DFT results

With PET-OMAD-S (machine-learned potential), we obtain for NbMo₂C₂ (R3̄m) a C44 of 25.44 GPa, a ν (Hill average) of 0.388, a polycrystalline longitudinal elastic wave velocity v_l of 6.309 km/s, a speed of sound (shear waves, polycrystal) of 2.695 km/s and an elastic-constant Debye temperature T_D of 398.5 K.
With PET-OMat-S (machine-learned potential), we obtain for ZrTiRuN₃ (P312) a mean atomic volume of 11 Å³ per atom.
Calculations on zinc-blende CdTe (F-43m) (at 4 GPa) with DD-r2SCANH yield a calculated E_gap of 2.0 eV. In experiments on CdTe (F-43m) at ambient pressure, the band gap is 1.45 eV (298 K).
Calculations on alpha-strontium metasilicate with DD-r2SCANH yield a calculated E_gap of 8.6 eV.
With MACE-MPA-0+D3(BJ) (machine-learned potential), we obtain for ordered Zr₀.₅Ti₀.₅PtSi (P4̄m2) (-1.6% equibiaxial strain in (100)) a mean atomic volume of 17 Å³ per atom.
With DFT-LDA, we obtain for ZrTaNb₄N₆ (P6̄m2) an enthalpy of formation of -1.6 eV/atom.
Calculations on ZrNbV₄ (F4̄3m) (lattice parameters set to TaNbV₄ values) with HSE06 hybrid DFT yield an average DOS within approximately ±0.2 eV of the Fermi level of 1.381 states/eV per atom.
Calculations on MgZr (P3̄m1) with GGA-PBEsol yield a mean atomic volume of 23 Å³ per atom.